Calculated properties

Calculations on hexagonal ZnGaZr4C2 [P-6m2] with DFT-HSE06 (remark: without LO-TO splitting) yield a highest optical phonon frequency at Γ of 577 cm⁻¹. Calculations on rhombohedral HgCaI2 [R-3m] (+4.5% biaxial strain in the (11-20) plane) with DFT-r2SCAN (remark: without LO-TO splitting) yield a highest optical phonon frequency at Γ of 206 cm⁻¹. With DFT-PBEsol, we obtain for tetragonal GaZnAg2 [I-4m2] (remark: without LO-TO splitting) a highest optical phonon frequency at Γ of 175 cm⁻¹. With DFT (LDA), we obtain for CdI2-type VI2 (remark: without LO-TO splitting) a highest optical phonon frequency at Γ of 206 cm⁻¹. Calculations on hexagonal ZnCaOS [P63mc] with DFT-PBEsol (remark: without LO-TO splitting) yield a highest optical phonon frequency at Γ of 604 cm⁻¹. With DFT-PBEsol, we obtain for trigonal Ti2W3NbC3 [P3m1] (remark: without LO-TO splitting) a highest optical phonon frequency at Γ of 679 cm⁻¹. As measured, unstrained PbSe (Fm-3m) has a zone-centre TO phonon of 44 cm⁻¹ (300 K). Calculations on rock-salt PbSe [Fm-3m] (+5.4% shear strain between [001] and [110]) with DFT-HSE06 (remark: without LO-TO splitting) yield a highest optical phonon frequency at Γ of 44 cm⁻¹. With DFT-PBEsol, we obtain for cubic CuRuMgSi [F-43m] (remark: without LO-TO splitting) a highest optical phonon frequency at Γ of 344 cm⁻¹. Calculations on rhombohedral SnCdPb2Te4 [R-3m] with DFT (LDA) (remark: without LO-TO splitting) yield a highest optical phonon frequency at Γ of 133 cm⁻¹. With DFT-PBEsol, we obtain for cubic InIrNbLi [F-43m] (remark: without LO-TO splitting) a highest optical phonon frequency at Γ of 407 cm⁻¹. With DFT-PBEsol, we obtain for trigonal Zn2NaRbAs2 [P-3m1] (remark: without LO-TO splitting) a highest optical phonon frequency at Γ of 247 cm⁻¹. With DFT-r2SCAN, we obtain for monoclinic BiAu5F8 [C2/m] (remark: without LO-TO splitting) a highest optical phonon frequency at Γ of 551 cm⁻¹. With HSE03, we obtain for Ta4Mo [R-3m] (remark: without LO-TO splitting) a highest optical phonon frequency at Γ of 215 cm⁻¹. Calculations on tetragonal Ir3Nb2Mg [P4/mmm] with PET-OMAD-S (machine-learned potential) (remark: without LO-TO splitting) yield a highest optical phonon frequency at Γ of 311 cm⁻¹. Calculations on tetragonal Al2ZnSiN4 [I-42m] with DFT-r2SCAN (remark: without LO-TO splitting) yield a highest optical phonon frequency at Γ of 833 cm⁻¹. With HSE06+D3(BJ), we obtain for Sn3S3Se2Te [R3] (remark: without LO-TO splitting) a highest optical phonon frequency at Γ of 319 cm⁻¹.